DFT results

β-silicon nitride, Cr-for-Si substitution, charge 0, spin 1, about Cs symmetry, nucleus: N with 2 Si at 1.73 Å and 1 Cr at 1.83 Å, 1.83 Å from the atom with the most spin by DFT-HSE06 → ¹⁴N A-tensor eigenvalue of smallest magnitude -4.76 MHz, intermediate-magnitude principal value of the ¹⁴N hyperfine tensor -5.67 MHz, ¹⁴N hyperfine A-tensor eigenvalue with the largest absolute value -6.93 MHz, core contribution to A_iso(¹⁴N) 0.08 MHz
sinoite (disilicon dinitride oxide), P-for-Si substitution, charge -2, spin 1/2, about C1 symmetry, nucleus: N with 2 Si at 1.72 Å and 1 P at 1.76 Å, 1.76 Å from the atom with the most spin by DFT-HSE06 (remark: this charge is never the stable one) → ¹⁴N A-tensor eigenvalue of smallest magnitude -0.98 MHz, intermediate-magnitude principal value of the ¹⁴N hyperfine tensor -1.80 MHz, ¹⁴N hyperfine A-tensor eigenvalue with the largest absolute value 6.62 MHz, core contribution to A_iso(¹⁴N) -2.39 MHz
wurtzite aluminum nitride (No. 186), interstitial H paired with interstitial N, charge +1, spin 1/2, about C1 symmetry, nucleus: N with 1 H at 1.03 Å, 1 N at 1.34 Å and 2 Al at 1.90 to 1.93 Å, part of the defect, 1.34 Å from the atom with the most spin by DFT-HSE06 → ¹⁴N A-tensor eigenvalue of smallest magnitude -8.56 MHz, intermediate-magnitude principal value of the ¹⁴N hyperfine tensor -9.43 MHz, ¹⁴N hyperfine A-tensor eigenvalue with the largest absolute value 25.7 MHz, core contribution to A_iso(¹⁴N) -10.7 MHz
alpha-gallium nitride, Ga vacancy, charge -2, spin 1/2, about Cs symmetry, nucleus: N with 3 Ga at 1.84 to 1.85 Å, 3.53 Å from the atom with the most spin, mean of 3 alike by DFT-HSE06 → ¹⁴N A-tensor eigenvalue of smallest magnitude 1.01 MHz, intermediate-magnitude principal value of the ¹⁴N hyperfine tensor 1.02 MHz, ¹⁴N hyperfine A-tensor eigenvalue with the largest absolute value 4.33 MHz, core contribution to A_iso(¹⁴N) -1.01 MHz
h-BN (P63/mmc), interstitial H next to interstitial H, at the measured lattice, charge +1, spin 1/2, about Cs symmetry, nucleus: N with 1 H at 1.03 Å and 3 B at 1.52 to 1.56 Å, 2.28 Å from the atom with the most spin by DFT-HSE06 (remark: this charge is never the stable one) → ¹⁴N A-tensor eigenvalue of smallest magnitude 15.8 MHz, intermediate-magnitude principal value of the ¹⁴N hyperfine tensor 15.9 MHz, ¹⁴N hyperfine A-tensor eigenvalue with the largest absolute value 20.5 MHz, core contribution to A_iso(¹⁴N) -0.95 MHz